Simulation summary

mercury zinc telluride HgZnTe$_2$ (Pna2$_1$) | HISS | computed minimum vertical band gap 1.329 eV
V2NbTa2C5 (R-3m) | GGA-PBEsol | electronic DOS in a window of about ±0.4 eV centered on the Fermi energy 0.415 states/eV per atom
AlAs$_4$Ga$_6$P$_3$ (Cm), substitutional lead impurity at the gallium site (site 3 of 6), 1 of 18 replaced | SCAN+rVV10 (remark: doubtful: it includes the strain energy of another functional's geometry) | ΔE$_{sub}$ 2.1 eV
CaBe2Ge2-type As$_2$CeNi$_2$ | GGA-PBEsol | volume per atom 16 A^3/atom
calcium lanthanum nitride Ca$_2$LaN$_2$ (C2/m) | LDA | electronic DOS in a window of about ±0.4 eV centered on the Fermi energy 0.241 states/eV per atom
SSb$_2$Se$_2$ (R3m), free-standing 2D crystal, 2 ML | r2SCAN+D3(BJ) | CBM effective mass 0.14 mₑ
magnesium zinc telluride MgZn$_2$Te$_3$ (Cmc2$_1$), (110) surface plane, 12.8 Å thick layer | GGA-PBEsol | surface energy per unit area 0.3 J/m^2
intermetallic Mg$_6$AgAl (I4/mmm) | GGA-PBEsol | electronic DOS in a window of about ±0.2 eV centered on the Fermi energy 0.357 states/eV per atom
InLiO$_6$Si$_2$ pyroxene, (001) surface plane, 7.6 Å thick layer | HSE06 | ionisation energy 7.1 eV
t-O$_2$Zr, substitutional zinc impurity at the zirconium site, 1 of 8 replaced | LDA (remark: doubtful: it includes the strain energy of another functional's geometry) | ΔE$_{sub}$ 10.8 eV
Ir3Sn7 (Im-3m), Fe substituting for Ir, 1 in 12 | r²SCAN | electronic DOS in a window of about ±0.4 eV centered on the Fermi energy 0.230 states/eV per atom
Cl$_2$H$_2$MnO (Pnma), (100) surface plane, 13.3 Å thick layer | HSE06 (remark: doubtful: the result may have an error that comes from the set-up or the analysis) | largest local magnetic moment (spin contribution) 4.440 Bohr magnetons
intermetallic Pt$_2$Al$_3$ (P$\bar{3}$m1), (11$\bar{2}$0) surface plane, 4.2 Å thick layer | vdW-DF-cx | computed bandgap energy 0.0 eV
Ir$_3$S$_2$Te$_4$ (C2/m) | r²SCAN | ρ$_{calc}$ 9.816 g/cm^3 | ⟨d$_{NN}$⟩ 2.518 Å | unit-cell edge length a 19.28 Å | unit-cell parameter b 3.888 Å | c-axis lattice parameter 5.212 Å | cell angle beta (conventional cell) 94.53 degrees
hafnium titanium carbide Hf$_5$Ti$_2$C$_7$ (C2/m) | GGA-PBEsol | electronic DOS in a window of about ±0.4 eV centered on the Fermi energy 0.156 states/eV per atom
Au2Ag (Pnma), (100) surface, 5.8 Å film | HISS (remark: doubtful: the k-mesh, or the interpolation on it, may be too coarse) | electron work function 4.6 eV